First-principles data

When an O vacancy decorated with 2 H atoms in the interfacial region of orthorhombic Hf$_{0.5}$Zr$_{0.5}$O$_{2}$(100) on amorphous SiO$_{2}$ (within non-crystalline SiO$_{2}$, 5.7 Å from interface no. 1) is calculated with HISS (remark: one site in one model; the passivant doesn't stay bonded at the defect; includes a wider rearrangement of the stack; the same calculation in HSE06 missed its lab check), the trap level E$_{t}$(+4/+2) referenced to E$_{V}$ of orthorhombic Hf$_{0.5}$Zr$_{0.5}$O$_{2}$ is 1.16 eV. We ran PBEsol + Kubo-Greenwood on Ir$_{72}$Ta$_{18}$N$_{10}$ in the amorphous state (quenched from the melt, no thermal motion) (remark: the same calculation in r2SCAN missed its lab check on glasses; a learned potential made the glass) and found that its residual resistivity ρ$_{0}$ is 129 μΩ·cm. We ran DFT-PBEsol on the band of the antisymmetric Mo-O stretch of O bonded to Mo (one mode per cell) at the reacting site before the step O-H* + O-MoO2Cl* → (O)2MoO2* + HCl (earlier: MoO2Cl2 binds at O-H and loses Cl as HCl) on a-InGaZnO$_{4}$ surface at a coverage of 6.9 OH/nm² (cell covering 1.2 square nanometres) (remark: not checked against measurements; one small patch, and a learned potential made the glass; rough, from few k-points) and found that its sum of the two in-plane components of the infrared intensity per cell is 460 km/mol. When the decomposition of surface-bound SiH$_{2}$I$_{2}$ to surface-bound SiHI$_{2}$ and H on Si-terminated CoSi$_{2}$(111) bearing an EtCp precoverage of 3.4 per nm² (1.49 nm² of surface per periodic cell) is calculated with RPBE//rev-vdW-DF2 (remark: the layer has a lower arrangement that the search missed; the barrier may be too low, as DFT didn't follow the whole path), the TS energy vs. gas-phase reactant is 2.61 eV. When 2-atom Pt cluster on H-passivated Si(111) with one H per surface Si atom (best structure found, including reacted configurations) is calculated with DFT-PBEsol (remark: the same calculation in r2SCAN+rVV10 missed its lab check; it reacts with the surface, and a lower structure may well be missing), the per-atom dissociation energy of the supported cluster into isolated adatoms is 0.12 eV and the energy per atom relative to the bulk metal is 0.77 eV. We ran LAK on r2SCAN geometries on an O atom (bonded to 1 Ga and 2 Zn; 3.96 Å from the defect) at an O vacancy holding one H (charge +1; as H on metal; the missing O was bonded to 2 Ga and 1 Zn; nearest metals Ga at 1.8 Å, Ga at 2.7 Å, Zn at 3.0 Å, Zn at 3.5 Å and Ga at 3.6 Å) in amorphous Ga-Zn-O with Ga:Zn = 1:1 (remark: such values missed their lab check; a learned potential made the glass) and found that its C_Q (e²qQ/h) of ¹⁷O is 4.92 MHz. We ran G0W0@ωB97X-D3(BJ)//ωB97X-D3(BJ) on gaseous SiCpH (name: (cyclopentadienyl)hydridosilicon) (remark: not checked against measurements) and found that its ionisation energy of occupied level 11, counted from the highest, degenerate levels grouped is 22.9 eV and its ionisation energy of occupied level 12, counted from the highest, degenerate levels grouped is 27.3 eV. When the reaction P=O + H2 → P(H)-OH of one molecule with one P=O bond in phosphosilicate glass (P/Si molar ratio 0.125, simulated as Si$_{32}$P$_{4}$O$_{74}$) (at one 1.46 Å P=O bond of the attacked PO4 unit, selected for low transition-state energy, the doubly bonded O bound to 1 P) is calculated with PBE0-D3(BJ) on r2SCAN+rVV10 geometries (remark: barely checked against measurements; the glass is a bond-switching model; other bonds change too; probably about 0.2 eV too low, to judge by coupled cluster on molecules; the highest of 2 saddles), the transition-state energy relative to the gas-phase molecule and pristine glass is 1.54 eV and the reaction barrier measured from the molecule's most stable state beside the bond is 1.59 eV. We ran TASK on r2SCAN geometries on MgZnO$_{2}$ in space group Pmc2₁ doped to 1.3×10²¹ cm⁻³ with Cl on the O sublattice (3.12% of sites) (ordered alloy, periodic array of neutral dopants, site beside 2 Mg and 2 Zn, at the undoped r2SCAN lattice, site symmetry m, no spin-orbit coupling) (remark: not checked against measurements; another form is close in energy, and other methods may prefer it) and found that its ε$_{F}$ − ε$_{c}$ is 1.002 eV. When a surface Si atom (bonded to 3 N, and to F of the adsorbate; 0.2 Å below the adsorbate-free surface's top heavy atom) beside reacted BF3 (split into BF2 (on N and Si) and F (on Si)) on β-Si$_{3}$N$_{4}$ (0001) surface without adsorbates (surface coverage 0.67 nm⁻²) is calculated with r2SCAN+rVV10 (remark: the surface is metastable, as it has a lower form; other products may be lower), the Si-N bond length (min) is 1.71 Å, the longest Si–N bond length is 1.76 Å and the silicon–fluorine bond distance to the adsorbate is 1.57 Å. We ran r2SCAN ΔSCF on r2SCAN+rVV10 geometries on a C atom (in C2H5Zn; bonded to 3 H and C) of the adsorbed product of the step ZnEt2 → ZnEt* + Et* on bare Cu(100) (coverage 0.99 per nm²) (remark: not checked against measurements; the product may have lower forms) and found that its C 1s CLS (reference: C bonded to 3 H and C in gas-phase Et2Zn, work function φ of the adsorbate-free surface added) is -1.40 eV, its initial-state part of the C 1s shift (relative to C bonded to 3 H and C in gaseous ZnEt2, after adding the adsorbate-free surface's work function) is 0.38 eV and its final-state (screening) part of the C 1s shift (relative to C bonded to 3 H and C in gaseous ZnEt2, after adding the adsorbate-free surface's work function) is -1.78 eV. When the reaction O-InCl2* + Sb(SiMe3)3 → O-InCl(Sb(SiMe3)2)* + SiMe3Cl (ligand swap with a co-reactant; following O-H* + InCl3 → O-InCl2* + HCl; the grafted In is bonded to one O and one OH of the surface) on α-cristobalite SiO$_{2}$(101) with single silanols (one OH per surface Si) at 4.9 per nm² (cell cross-section 1.63 nm² parallel to the surface) is calculated with ωB97M-V//r2SCAN+rVV10 (remark: not checked against measurements), the E$_{ads}$ before reaction (negative = bound) is -1.64 eV, the E$_{rxn}$ (separated products vs. separated reactants) is -1.33 eV, the reaction energy ΔE, separated reactants → adsorbed products (before desorption) is -1.99 eV and the E$_{des}$ (product) is 0.65 eV. When a free-standing ZrO$_{2}$ slab (parent phase: tetragonal P42/nmc, orientation: (112), cation layers: 8) (HCl adsorbed on both surfaces at 1 per 37 Å² each, indexed to lattice parameters 3.6, 3.6 and 5.2 Å) is calculated with one-shot HSE06 on r2SCAN+rVV10 orbitals and geometries (remark: not checked against measurements; the bare film is only metastable; it may have no barrier to the lower form; sensitive to the arrangement of H; only metastable), the shift in bulk-based ionization potential from the bare-slab value (averaged over both surfaces) is 1.64 eV. When an In atom (bonded to 5 O; 3.65 Å from the defect) at an O vacancy holding two H (charge 0; as two H on metals; the missing O was bonded to 1 In and 2 Ga; nearest metals Ga at 2.0 Å, Ga at 2.2 Å, In at 2.3 Å, Ga at 2.8 Å and Ga at 3.5 Å) in amorphous In-Ga oxide (In:Ga = 1:2) is calculated with DFT (r2SCAN) (remark: such values missed their lab check, which had only other elements; a learned potential made the glass), the ¹¹⁵In NMR quadrupolar coupling parameter C_Q is 323 MHz and the EFG tensor asymmetry is 0.79. When Al(CH$_{3}$)F(a) → Al(CH$_{3}$)(a) + F(a) on the Pt(111) facet is calculated with rev-vdW-DF2 (remark: this method missed its lab check; a bond is so stretched that an adsorbate may be little more than its pieces), the activation barrier relative to the adsorbed reactant is 2.01 eV. We ran r2SCAN+rVV10 on the reaction HF(g) → HF(surface, split or whole) on (0001) surface of GaN, three quarters of its topmost gallium atoms capped by OH and the remainder by H$_{2}$O, following adsorption of 3.8 HF per square nanometer (simulation cell with a 1.05 nm² cross-section parallel to the surface) (remark: not checked against measurements; a rebuilt layer, which a real surface needn't reach; the polar slab has an unscreened field; the starting surface has a lower form) and found that its cumulative average reaction energy up to this coverage, starting from zero is -1.54 eV and its mean reaction energy between 1.9 nm⁻² and this coverage is -1.43 eV. When a W atom (in Cl5W; bonded to 5 Cl, and to O of the surface) of reacted WCl6 (split into Cl5W (on Hf and O) and Cl (on Hf)) on a-HfO$_{2}$ with OH coverage of 6.7 nm⁻² (surface coverage 0.84 nm⁻²) is calculated with r2SCAN+rVV10 (remark: one small patch, and a learned potential made the glass; other products may be lower), the W-Cl bond length (min) is 2.24 Å, the longest W–Cl bond length is 2.49 Å, the W(adsorbate)-O(surface) bond distance is 1.75 Å and the vertical position with respect to the top non-H surface atom prior to adsorption is 1.2 Å. When an O atom (neighbours Zn at 1.97 Å (which has 5 O), In at 2.05 Å (5 O), In at 2.13 Å (6 O)) in In-Ga-Zn oxide (amorphous, 4:1:1 metal atomic ratio) (no defects, quench #7, broadening = 1 eV, energy calibrated to expt. ZnO peak) is calculated with r2SCAN with a full core hole (remark: not checked against measurements; a learned potential made the glass), the cross section at the 1st of 3 maxima in the O K-edge NEXAFS spectrum is 0.95 Mb, the O K-edge XAS peak cross-section (peak 2 of 3) is 0.70 Mb and the oxygen K-edge X-ray absorption cross section at peak 3 of 3 is 0.39 Mb. When Sc diffusion by exchange with a vacancy in trigonal W$_{2}$C (space group P-31m) (substitutional on the W site, paired with V_W) is calculated with optB86b-vdW on r2SCAN geometries (remark: not checked against measurements; activation energies built on it missed their lab check), the migration barrier within the (001) plane is 3.10 eV, the E$_{m}$ (3D), upper bound is 3.27 eV and the highest transition-state energy among the impurity hops, referenced to the ground-state impurity–vacancy complex is 2.31 eV. When Y impurity in cubic Ir (space group Fm-3m) is calculated with PBEsol on r2SCAN geometries (remark: the same calculation in r2SCAN missed its lab check on differences between solutes), the equilibrium activation enthalpy of vacancy-assisted diffusion, with its most stable site as the zero of energy is 4.08 eV. When an O vacancy with added 2 F near the interface of amorphous Al2O3 on monolayer MoS2 (1.5 Å into the amorphous Al2O3 from interface 1) is calculated with r2SCAN+rVV10 (remark: one site in one model; not checked against measurements), the −ΔE for the capture of 2 free F atoms, with q = 0 before and after capture is 12.91 eV. We ran HSE06 on r2SCAN+rVV10 geometries on polar orthorhombic (Pca21) ZrO$_{2}$ with Ba on 3.12% of the cation sites and Mo on 3.12% of the cation sites (no applied stress, one quasirandom Zr$_{30}$BaMoO$_{64}$ supercell, single-domain homogeneous reversal, Pbcm-mediated, O crossing from one side of the cation planes to the other) and found that its calculated electronic band gap (at the transition state) is 2.9 eV. When the reaction Si-O + HBr → Si-Br + H-O of one molecule with one Si-O bond in amorphous phase of HfSiO$_{4}$ (at one 1.61 Å bond chosen for a low-energy saddle point, where the Si under attack has 4 O neighbours and the leaving O has 1 Si and 1 Hf, its other bond lying at 109° to this one) is calculated with PBE0-D3(BJ) on r2SCAN+rVV10 geometries (remark: a learned potential made the glass), the calculated gamma-point energy gap of the simulation cell before exposure to the molecule is 6.72 eV. When a substitutional Pd impurity at the Mg site in rock-salt MgO (charge -1, spin 1/2, about D4h symmetry, nucleus: O with 5 Mg at 1.92 to 2.08 Å and 1 Pd at 2.38 Å, 2.38 Å from the atom with the most spin, mean of 2 alike) is calculated with r2SCAN on HSE06 geometries (remark: in a test radical the isotropic part was over 25% off the all-electron value), the ¹⁷O A$_{iso}$ is 10.3 MHz and the electron–nuclear dipolar coupling constant T for ¹⁷O (A∥ = A$_{iso}$ + 2T) is 0.19 MHz.